Calculated properties

Compound, System, Functional, Remark, Segregation energy from a substitutional site in bulk Mo (negative if bound) [eV]
Re at the Σ5 (210)[001] symmetric tilt grain boundary in bcc Mo, "substituting on the most open Mo site, one solute atom per 0.89 nm²", r2SCAN, this method missed its lab check, 0.07